formula, symmetry, case, theory, result
orthorhombic PrFe2SiGe, Cmcm, -, PBEsol, density 7.679 g cm⁻³; mean nearest-neighbour distance 2.425 Å; a 5.651 Å; length of lattice vector b 9.578 Å; c-axis length 5.647 Å; mean distance d_avg of the 4 nearest atoms from the Fe site 2.282 Å
trigonal diiron silicide, P-3m1, ε_biax = +0.5% in the (0001) plane, HISS, calculated electronic band gap 0.00 eV
Li2ThGeSe2S2, P2/m, -, LDA, directionally averaged hole effective mass (harmonic mean) 0.299 m₀; polycrystalline shear modulus in the Voigt-Reuss-Hill approximation 26.55 GPa; VRH-averaged elastic modulus E 67.52 GPa; maximum zone-centre vibrational frequency of the computational cell 319.9 1/cm; ν (Hill average) 0.272; longitudinal wave velocity of the polycrystalline aggregate 3.978 km/s
tetragonal ordered Cs1.5Rb0.5Se, P-4m2, -, PBEsol+D3(BJ), formation energy from the elements -1.13 eV per atom
monoclinic Ba2Nb2O7, C2/m, -, LDA, electron band mass 0.57 m₀
trigonal PbPtS3Te, P3m1, -, PBEsol+SOC, DOS near EF (about ±0.2 eV) 0.361 states/eV per atom
hexagonal tripotassium phosphide, P6/mmm, -, r²SCAN, DOS near EF (about ±0.2 eV) 0.603 states/eV per atom; avg. Fermi velocity vF 1.148 10⁵ m/s
rhombohedral Ga4BP4Sb, R3m, at 6 GPa, HSE12s, cell volume per atom 18.9 Å^3/atom